LDA run on ZrHfS2Se2 in P-3m1, trigonal, As_S, 1 of 8 replaced (remark: doubtful) finished: total spin magnetic moment of the cell = 0.070 μB, largest on-site spin moment = 0.010 μB
optB88-vdW run on TiZr5N6 in P-6m2, hexagonal, Nb_Zr (site 2 of 3), x_Nb = 20% finished: electronic density of states near the Fermi level (within about 0.4 eV) = 0.329 states/eV per atom
PBE run on Cd3ZnSe2Te2 (11-20) in P3m1, trigonal, film 4.4 angstroms in thickness finished: EA = 3.48 eV
PBEsol run on TiHfCN in I-4m2, tetragonal, vanadium on the titanium site, 1 of 8 replaced finished: substitution energy = 1.52 eV
PBE run on beta1-Cu3Al (110) in Fm-3m, cubic, film 4.1 angstroms in thickness finished: electronic density of states near the Fermi level (within about 0.2 eV) = 0.433 states/eV per atom
PBE+D3(BJ) run on ZrCl4 in P2/c, monoclinic, neutral V_Cl (2-fold site), supercell of 30 atoms, under zirconium-rich conditions finished: energy of formation = 1.42 eV
SevenNet-l3i5 (machine-learned potential) run on CaGaGeH (11-20) in P3m1, trigonal, film 4.2 angstroms in thickness finished: surface formation energy = 0.68 J m-2
PBEsol run on Ti3Sn in Pm-3m, neutral Sn vacancy, 32-atom cell finished: mean outward displacement of first-shell atoms from the defect site = -0.004 Å, max. displacement of host atoms = 0.004 Å
HSE06 run on LuScB2O6 in R-3, rhombohedral, Ti_Lu, 1 of 4 replaced (remark: doubtful) finished: calculated widest DOS gap near the Fermi level E_F = 3.094 eV
PBEsol run on MgCoGeO4 in Imma, orthorhombic, neutral Mg_Co, supercell size: 28 atoms finished: mean outward displacement of first-shell atoms from the defect site = 0.013 Å, max. displacement of host atoms = 0.016 Å
PBE run on CdS in I-4m2, Mn substituting for Cd, under +2% of biaxial strain in the (001) plane, 25% Mn finished: total spin magnetic moment of the cell = 5 μB, largest on-site spin moment = 4.097 μB
PBE run on Sr2PdO3 (001) in Immm, orthorhombic, film 12.7 angstroms in thickness finished: EA = 2.50 eV